When La3Mg3TlIn2 (P-62m, No. 189) is calculated with r2SCAN, the volume per atom is 28.7 Å^3/atom.

When KCe2Br6 (C2/m, No. 12) is calculated with r2SCAN+U, the principal EFG component V_zz at the K site is 0.195 ×10²¹ V/m², the potassium electric field gradient (EFG) asymmetry parameter is 0.19, the abs(C_Q) for K is 0.285 MHz and the max. NQR freq. (K) is 0.143 MHz.

We ran r2SCAN+rVV10 on RbAgPuCl6 (P-31c, No. 163) and found that its total magnetic moment per atom is 0.44 Bohr magnetons per atom.

We ran r2SCAN on Ni5ZnSb (P4/mmm, No. 123) and found that its elastic stiffness constant C11 is 203 GPa, its elastic stiffness constant C12 is 124 GPa, its elastic stiffness constant C13 is 149 GPa, its elastic stiffness constant C33 is 239 GPa, its elastic stiffness constant C44 is 97.1 GPa and its elastic stiffness constant C66 is 94.0 GPa.